| Formula | System | Functional | Remark | Result |
|---|---|---|---|---|
| otherwise clean Ge0.875Sn0.125(001)-2×1, strained to the lattice of Ge (−1.9%) | reaction Cl* + H* → HCl(g) (recombinative desorption) at neighbouring atoms of two dimers in one row (Ge-Cl and Ge-H), 2.56 nm² cell | r2SCAN+rVV10 | one random arrangement of the alloy; the saddle may be that of another motion | R(Cl-H) in the transition-state geometry, new bond 1.29 Å; transition-state interatomic distance of the Ge–H bond broken in the reaction 3.63 Å; transition-state interatomic distance of the Ge–Cl bond broken in the reaction 2.88 Å; νi(TS), lower bound 176 cm^-1 |
| otherwise adsorbate-free InP(110) surface | reaction Cl* + H* → HCl(g) (recombinative desorption) at two bonded surface atoms (In-Cl and P-H), slab model with a 1.47 nm² lateral cell | r2SCAN+rVV10 | - | R(Cl-H) in the transition-state geometry, new bond 1.57 Å; transition-state interatomic distance of the P–H bond broken in the reaction 1.73 Å; transition-state interatomic distance of the In–Cl bond broken in the reaction 2.67 Å; νi(TS), lower bound 610 cm^-1 |